First-principles data

Within r2SCAN meta-GGA, EuI3O9 (space group P2_1/c) is found to have a B0 of 37 GPa.

Hf5MoNi4 (space group P4/mmm) (constrained to the Hf5MoRu4 lattice) was studied in r2SCAN meta-GGA, where its B0 equals 128 GPa.

BaRuGeO6 (space group P312) was studied in SevenNet-l3i5 (machine-learned potential), where its B0 equals 83 GPa.

NaLi2CrO4 (space group I-42m) was studied in MACE-MPA-0 (machine-learned potential), where its B0 equals 50 GPa.

Ag8Al (space group C2/m) was studied in EAM (force field), where its B0 equals 100 GPa.

Within DFT (PBEsol), Ti2MnAu9 (space group P4/mmm) is found to have a B0 of 158 GPa.

Within DFT (PBEsol), Cd6SnSSe6 (space group R3m) is found to have a B0 of 70 GPa.

Within r2SCAN meta-GGA, Zr2HgAl (space group P4/mmm) is found to have a B0 of 109 GPa.

FeCo3Pt (space group P2_1/m) was studied in DFT (PBEsol), where its B0 equals 227 GPa.

Within MACE-MPA-0 (machine-learned potential), Cu2GeTe3 (space group Cm) is found to have a B0 of 42 GPa.

Within r2SCAN meta-GGA, Hf2S3 (space group C2/m) is found to have a B0 of 91 GPa.

Within DFT (PBEsol), CsGaCl3 (space group Pm-3m) (started as P1) is found to have a B0 of 36 GPa.

Within MACE-MPA-0 (machine-learned potential), TiTaMoCo (space group F-43m) is found to have a B0 of 207 GPa.

Mo3Au (space group Pm-3n) was studied in r2SCAN meta-GGA, where its B0 equals 258 GPa.

Within r2SCAN meta-GGA, ordered Mg0.25Cd0.25Zn0.25Hg0.25S (space group Pmm2) is found to have a B0 of 64 GPa.

NbIrCo (space group P63/mmc) was studied in DFT (PBEsol), where its B0 equals 289 GPa.

SnZnTe2 (space group P3m1) was studied in PET-MAD-S 1.6+D3(BJ) (machine-learned potential), where its B0 equals 25 GPa.

Ge3SeTe2 (space group Immm) was studied in PET-OMAD-S (machine-learned potential), where its B0 equals 57 GPa.

Within DFT (PBEsol), Cs2YScSe4 (space group P-3m1) is found to have a B0 of 40 GPa.

BaMgO2 (space group P4/mmm) was studied in MACE-MPA-0 (machine-learned potential), where its B0 equals 89 GPa.

Within EAM (force field), Pt3Cu7 (space group Amm2) is found to have a B0 of 150 GPa.

Within r2SCAN meta-GGA, Lu3NbO7 (space group Pnma) is found to have a B0 of 149 GPa.

ZrV2S (space group Cmcm) was studied in PET-OMat-S (machine-learned potential), where its B0 equals 153 GPa.

Within DFT (PBEsol), SrRh2S6 (space group P-31m) is found to have a B0 of 93 GPa.

Rb2CdTiO4 (space group I-4) was studied in r2SCAN meta-GGA, where its B0 equals 47 GPa.

Within rSCAN, CoPt3 (space group P4/mmm) is found to have a B0 of 249 GPa.

Within PET-MAD-S 1.6 (machine-learned potential), V2In (space group Cmcm) is found to have a B0 of 145 GPa.

Within SG4, B4NP2As (space group P3m1) is found to have a B0 of 180 GPa.

Within EAM (force field), Au3Cu (space group Pmmn) is found to have a B0 of 153 GPa.

Within SG4, beta1-Ni3Si is found to have a B0 of 239 GPa.

ordered Cr2In0.5Ga0.5 (space group P4/nmm) was studied in PET-OMat-S (machine-learned potential), where its B0 equals 117 GPa.

Within DFT (PBEsol), Ti2Co2Ag (space group P4/mbm) (constrained to the Hf2Co2Ag lattice) is found to have a B0 of 76 GPa.